Calculations on an O atom (bonded to 3 In and 1 Ga; 2.52 Å from the defect) at an O vacancy holding one H (charge +1; as H on metal; the missing O was bonded to 2 In, 1 Ga and 1 Zn; nearest metals In at 2.0 Å, Zn at 2.2 Å, In at 2.8 Å, Ga at 3.3 Å and Ga at 3.5 Å) in amorphous InGaZnO4 generated with a cooling rate of 270 K/ps with LAK on r²SCAN geometries (remark: such values missed their lab check; a learned potential made the glass; includes a lasting rearrangement of the glass) yield a ¹⁷O quadrupolar coupling constant C_Q of -2.09 MHz.